Simulation summary

Task: estimate the PET-OMAD-S (machine-learned potential) result for CaYNH2 in P-6m2 (remark: doubtful: it includes the strain energy of another functional's geometry).
Answer: formation energy from the elements -0.45 eV/atom

Task: estimate the PET-OMat-S (machine-learned potential) result for MnFeCo6 in P4/mmm.
Answer: volume per atom 11.0 Å^3/atom